Computed values

Compound  Case  Method  Remark  Minimum Cl-Ru distance between adsorbate Cl and surface Ru [Å]  Minimum Mo-Ru distance between adsorbate Mo and surface Ru [Å]  Minimum O-Ru distance between adsorbate O and surface Ru [Å]  Largest change in Mo–Cl bond distance upon adsorption [Å]  Largest change in Mo–O bond distance upon adsorption [Å]
adsorbed MoO2Cl2 on bare Ru(0001)  coverage 0.99 per nm², intact  r²SCAN+rVV10  partly dissociated, with a bond stretched by over 18%; at best metastable, as a reacted form is lower in r2SCAN+rVV10  2.53  2.44  2.08  0.451  0.111